Q: What does optB88-vdW give for a sheet of HfNI?
A: The electron affinity χ is 4.31 eV.

Q: What does HSE06 give for a sheet of Pt4S4Te3Se (remark: doubtful)?
A: The electron affinity χ is 3.69 eV.

Task: estimate the LDA result for a sheet of ordered W0.5Mo0.5O3 (remark: doubtful).
Answer: electron affinity χ 7.40 eV

Task: estimate the LDA result for a sheet of ordered Mo0.5W0.5S2 (strained +1.5% along both in-plane axes).
Answer: electron affinity χ 4.47 eV

Q: What does optB86b-vdW give for a sheet of AsSbSe2Te (remark: doubtful)?
A: The electron affinity χ is 4.86 eV.

Task: estimate the r²SCAN result for a sheet of In3GaSe3S (remark: doubtful).
Answer: electron affinity χ 3.94 eV

Task: estimate the WC result for a sheet of PtS2 (in the PtSe2 lattice).
Answer: electron affinity χ 4.87 eV

Task: estimate the GGA-PBE result for a sheet of In2SeS (+1.5% biaxial strain in its plane) (remark: doubtful).
Answer: electron affinity χ 4.94 eV